With DFT-PBE, we obtain for a neutral Ge vacancy (site 2 of 2) in SiGe2N4 (space group P21/m) (28-atom cell) a net spin magnetic moment per cell of 4 μ_B and a maximum site-projected spin moment of 0.614 μ_B.
Calculations on Se replacing Cl (next to 2 Li and 4 Na) in Cl8 Li2 Mn1 Na4 (space group I4/mmm, #139) (1-in-16 replacement) with DFT-PBE (remark: doubtful: the moment doesn't fit the electron count, so bands are partly filled on this k-mesh) yield a net spin magnetic moment per cell of 10.31 μ_B and a maximum site-projected spin moment of 4.226 μ_B.
With PBE+D3, we obtain for a neutral P interstitial in wurtzite BP (space group P6₃mc, #186) (36-atom host supercell) (remark: doubtful) a net spin magnetic moment per cell of 0.097 μ_B and a maximum site-projected spin moment of 0.017 μ_B.
With PBE+U, we obtain for Ta replacing Ti in Mn1 O8 Ti3 (space group P6₃mc, #186) (1-in-6 replacement) a net spin magnetic moment per cell of 7 μ_B and a maximum site-projected spin moment of 3.849 μ_B.